Computed values

trigonal ordered Sc0.5In0.5N (P3m1, No. 156), (11-20)-oriented surface, 7.1 Å thick film
functional: DFT-PBEsol
electron affinity: 3.5 eV

monoclinic Ti3PtSi4 (Pm, No. 6), neutral Ti-on-Pt antisite, 32-atom simulation cell
functional: AM05
density of states within about 0.4 eV of the Fermi level: 0.590 states/eV per atom

monoclinic ordered HfS1.25Te0.75 (Pm, No. 6), Sb substituting for Te (site 3 of 3), on 1 of 6 sublattice sites
functional: HSE06+D3(BJ)
density of states within about 0.4 eV of the Fermi level: 0.105 states/eV per atom

Cu2NiSn (P4/nmm)
functional: DFT-PBEsol
density of states within about 0.4 eV of the Fermi level: 0.446 states/eV per atom

Ti3AlO (Cmcm), neutral Ti vacancy (15-fold site), 30-atom cell, from the pure elements
functional: DFT-PBEsol
formation energy: 2.4 eV

tetragonal PdCrO4 (I41md, No. 109), (110)-oriented surface, 8.9 Å thick film
functional: DFT-HSE06
remark: doubtful
calculated band gap: 1.2 eV

hexagonal MgAlB4 (P6/mmm, No. 191), Sn substituting for Mg, on 1 of 4 sublattice sites
functional: DFT-PBEsol
remark: doubtful
substitution energy: 2.7 eV

orthorhombic Sr2Pd2Ga (Immm, No. 71), (100)-oriented surface, 4.3 Å thick film
functional: DFT-r2SCAN
density of states within about 0.2 eV of the Fermi level: 0.522 states/eV per atom